DFT results

At the harmonic transition-state theory on RPBE//rev-vdW-DF2 level, Mo(CH3NCH2)_ads → Mo_ads + CH3NCH2_ads on molybdenum (321) (remark: an earlier saddle may be higher) shows a 200 °C forward rate constant, log10(k/s⁻¹) of 9.3, a 300 °C forward rate constant, log10(k/s⁻¹) of 9.9, a 400 °C forward rate constant, log10(k/s⁻¹) of 10.4 and a log10 of the backward rate constant in site⁻¹ s⁻¹ at 300 °C and unit coverages of 10.7.

According to harmonic transition-state theory on rev-vdW-DF2, the reaction CH3C(CH)C(CH2)CH2* + O* → CH3C(C)C(CH2)CH2* + OH* on the Ru(10-15) surface (remark: this method missed its lab check on barriers) has a common logarithm of the rate constant of the forward reaction in s⁻¹ per site, at 200 °C and unit coverages of 3.6, a common logarithm of the rate constant of the forward reaction in s⁻¹ per site, at 300 °C and unit coverages of 5.3, a common logarithm of the rate constant of the forward reaction in s⁻¹ per site, at 400 °C and unit coverages of 6.4 and a log10 of the backward rate constant in site⁻¹ s⁻¹ at 300 °C and unit coverages of 2.4.

At the harmonic transition-state theory on r2SCAN+rVV10//rev-vdW-DF2 level, cyclo[C(CHCH2)CHCHCHCH]* + O* → cyclo[C(CHCH)CHCHCHCH]* + OH* on Rh(111) (remark: the same calculation in rev-vdW-DF2 missed its lab check on barriers; the slab's lower magnetic state isn't used) shows a common logarithm of the rate constant of the forward reaction in s⁻¹ per site, at 200 °C and unit coverages of -1.3, a common logarithm of the rate constant of the forward reaction in s⁻¹ per site, at 300 °C and unit coverages of 1.2, a common logarithm of the rate constant of the forward reaction in s⁻¹ per site, at 400 °C and unit coverages of 3.0 and a log10 of the backward rate constant in site⁻¹ s⁻¹ at 300 °C and unit coverages of 2.3.